First-principles data

Formula  Case  Method  Remark  Result
NH2/NH-terminated amorphous Si3N4 (4.3 NH2/nm², 4.3 NH/nm²)  WCl5 adsorbed on a full inhibitor layer of acetic acid (bound by AcOH + NH2* → C2H3O2* + NH3; 4.3 per nm²), 1.16 nm² cell  HSE06-D3(BJ)//r2SCAN+rVV10  not checked against measurements; one patch of a glass that a learned potential made; the slab has a lower form  molecular adsorption energy (negative if bound) -1.04 eV
amorphous Al2O3 with 7.2 OH/nm²  reaction O-H* + MoO2Cl2 → O-MoO2Cl* + HCl at a full inhibitor layer of 1,2-ethanedithiol (bound by ethanedithiol + OH* → C2H5S2* + H2O; 2.7 per nm²), 1.11 nm² cell  ωB97M-V//r2SCAN+rVV10  not checked against measurements; one patch of a glass that a learned potential made; the slab has a lower form  transition-state level, with the zero of energy at the separated reactants 0.77 eV; Ea from the adsorbed state 1.88 eV; ΔE_rxn (separated reactants → adsorbed products) 0.42 eV; overall reaction energy, separated reactants to separated products 0.41 eV